Crystal; Symmetry; Case; Functional; Remark; Result
InGaZnO₄ in the amorphous state; -; "O atom (neighbours Ga at 1.85 Å (which has 5 O), In at 2.08 Å (4 O), In at 2.10 Å (6 O); 3.79 Å from the defect) at an O vacancy (charge 0; the missing O was bonded to 3 In and 1 Ga; nearest metals In at 1.9 Å, In at 2.0 Å, In at 2.5 Å, Ga at 2.5 Å and Ga at 2.9 Å), 1 eV broadening, energy scale calibrated to ZnO's measured peak"; LAK with a full core hole on r2SCAN geometries; "not checked against measurements; a learned potential made the glass"; "peak cross-section of the O K-edge absorption (1st of 4 peaks) 1.36 Mb; peak cross-section of the O K-edge absorption (2nd of 4 peaks) 0.55 Mb; peak cross-section of the O K-edge absorption (3rd of 4 peaks) 0.52 Mb; peak cross-section of the O K-edge absorption (4th of 4 peaks) 0.54 Mb"
bare Ir(111); -; ordered monolayer of the carboxylic acid C19H38O2 (R-COOH → RCOO* + ½ H2, R = octadecyl), 5.24 molecules per nm², 1 per cell; optB88-vdW on rev-vdW-DF2 geometries; "not checked against measurements; noisy by about 0.05 eV"; work function of the uncoated surface 5.77 eV
CHCHCH* → CHCHC* + H* on the Si-terminated C54-TiSi₂(111) surface; -; -; optB88-vdW//rev-vdW-DF2; not checked against measurements; reaction energy (each species adsorbed separately) 0.45 eV
otherwise H-covered 4H-SiC(000-1) with bilayer steps; -; reaction GeH4(g) → GeH3* + H* (dissociative adsorption) at two neighbouring atoms of a step's edge (bare Si and bare Si), 2.62 nm² cell; transition-state theory on r2SCAN+rVV10; "this method missed its lab check on barriers; a barrierless path may exist; a spin crossing wasn't calculated; a structure isn't fully relaxed; its electronic state is in doubt"; "log10 of the rate of crossing the barrier in s⁻¹ (from the gas at 1 Torr, per free site, 1100 °C) 3.8; log10 of the rate of crossing the barrier in s⁻¹ (from the gas at 1 Torr, per free site, 1350 °C) 3.9; log10 of the rate of crossing the barrier in s⁻¹ (from the gas at 1 Torr, per free site, 1600 °C) 3.9"
Ca₂HfO₄ member of the Ruddlesden-Popper homologous series; -; (001) film at 0% biaxial strain, space group Pbca, the ideal Ruddlesden-Popper cell's axes a ≤ b; r2SCAN+rVV10; not checked against measurements; "lattice constant a 4.018 Å; lattice constant b 4.018 Å; lattice constant c 11.815 Å; volume per formula unit 95.40 Å³; mean bond angle at the anions that join octahedra 148.2 degrees"
polar orthorhombic (Pca21) ZrO2 with Se on 1.56% of the anion sites; -; stress-free, Zr32O63Se cell, single domain, axis 1 the long one and 3 along the polarization as counted from fluorite; r2SCAN+rVV10; -; "clamped-ion piezoelectric constant e33 0.63 C/m²; internal-strain part of the piezoelectric constant e33 -2.31 C/m²; clamped-ion elastic constant C33 409 GPa"
CH₃C on the mixed aluminum/nickel-terminated NiAl (110) surface; -; -; optB88-vdW//rev-vdW-DF2; the same calculation in rev-vdW-DF2 missed its lab check; formation energy (against CH4(g) and H2(g)) 2.09 eV
beta-trisilicon tetranitride; P6₃/m; antimony-for-silicon substitution (SbSi), net spin 0 μB at charge +1 and 1 μB at charge 0; HISS; "one charge is never the lowest (negative U); such values missed their lab check"; "vertical emission energy if radiative (electron capture at charge +1) 1.20 eV; vertical photoionization energy (electron release from charge 0) 3.98 eV; vertical emission energy if radiative (hole capture at charge 0) 2.65 eV; vertical photoionization energy (hole release from charge +1) 5.43 eV"
a shorted capacitor of wurtzite Al0.67Sc0.33N (0001) between Pd(111) electrodes; -; 8 cation planes thick, ordered alloy with zigzag chains of the rarer cation, fcc Pd strained to fit the film, abrupt single-domain model, planes counted from the interface that the polarization points away from; r2SCAN+rVV10; not checked against measurements; "mean cation Bader charge in cation plane 7 2.23 e; mean cation Bader charge in cation plane 8 2.16 e"
wurtzite Al0.75Sc0.25N with Ca on 4.17% of the cation sites and Hf on 4.17% of the cation sites; -; stress-free, one quasi-random Al32Sc12Hf2Ca2N48 cell; r2SCAN+rVV10; this method missed its lab check; "optical permittivity perpendicular to c 4.97; optical permittivity along c 5.19"
clean Ge(001)-2×1; -; "reaction Al (second layer) + Ge (top layer) → Al (top layer) + Ge (second layer) (direct exchange between the top two layers; the two bonded atoms swap places directly, with no adatom or vacancy to help), 2.56 nm² cell"; HSE06-D3(BJ)//r2SCAN+rVV10; not checked against measurements; reaction energy -0.37 eV
gas-phase dissociative ionization e⁻ + TiH(NHMe)3 → Ti(NHMe)3 + H⁺ + 2 e⁻; -; -; r2SCAN-D4//ωB97X-D3(BJ); not checked against measurements; thermochemical threshold energy at 0 K 16.40 eV
α-cristobalite SiO2(101) with 4.9 OCH3 per nm²; -; recoil ejection of CH3 from the surface, kick along the outward normal to the group CH3 as a whole, which has 1 C-O bond to the surface and whose C lies 1.02 Å below the highest atom, 1.63 nm² cell at 0 K, one trajectory after a recoil of 6.186 eV; r2SCAN molecular dynamics; -; "greatest force pulling the CH3 back 4.14 eV/Å; rise of the CH3 at the greatest force 0.600 Å; angle of its flight from the normal (as the CH3 comes clear) 63 degrees; kinetic energy of its lateral motion (as the CH3 comes clear) 0.56 eV; kinetic energy of its rotation and vibration (as the CH3 comes clear) 0.07 eV; kinetic energy of the slab (as the CH3 comes clear) 0.60 eV"
zinc-blende-type Al₀.₆₇Sc₀.₃₃N alloyed with Ge, with cation-site fractions of 12.5% Ge and 4.17% compensating vacancies; -; stress-free, one quasi-random Al24Sc16Ge6N48 cell; LDA; not checked against measurements; energy relative to the wurtzite phase 100.6 meV per formula unit
wurtzite GaN with Sc on 33.3% of the cation sites; -; (0001) film at 0% biaxial strain, one quasi-random Ga32Sc16N48 cell, single domain; r2SCAN; not checked against measurements; "elastic constant C11 285 GPa; elastic constant C12 138 GPa; elastic constant C13 121 GPa; elastic constant C33 236 GPa; elastic constant C44 78 GPa"
the aqueous cleavage of the Si-C bond of SiF3-CH3 (a cluster model of a low-k organosilicate) by water; -; 2 further explicit waters, in pure water, associative path; LC-ωPBE-D3(BJ)/SMD//B3LYP-D4; this method missed its lab check; "Gibbs energy of the reactant complex relative to the separated reactants (25 °C) 28.0 kJ/mol; Gibbs energy of the first transition state relative to the separated reactants (Si-O forms, 25 °C) 35.6 kJ/mol; Gibbs energy of the first intermediate relative to the separated reactants (adduct, 25 °C) 26.1 kJ/mol; Gibbs energy of the second transition state relative to the separated reactants (H transfer, 25 °C) 49.4 kJ/mol; Gibbs energy of the second intermediate relative to the separated reactants (adduct, 25 °C) 45.0 kJ/mol; Gibbs energy of the third transition state relative to the separated reactants (Si-C breaks and 2 H transfers, 25 °C) 155.0 kJ/mol"